* Cr in contact with 4H-SiC(000-1): r2SCAN with HSE06 band edges (remark: this method failed its lab check) Schottky barrier height for electrons 1.25 eV, Schottky barrier height for holes 1.89 eV; vs expt.: Cr on SiC: Schottky barrier for electrons = 1.2 eV (300 K, n-type; average where reported values spread)
* YZn3 in contact with Ga2AsP(110): r2SCAN meta-GGA interface energy E_int 0.49 J/m2